First-principles data

formula & space group & system & theory & remark & result \\
\hline
α-FeP4 & P21/c & P vacancy, site 4e at 0.35 0.11 0.15 & r2SCAN with HSE06 band edges & further charges may be stable & emission FWHM at 300 K for hole capture in charge state -1 0.19 eV \\
Sr3ZnPtO6 & R-3c & cobalt at the zinc position & r2SCAN with HSE06 band edges & - & PL FWHM (300 K, electron capture, initial charge +1) 0.51 eV \\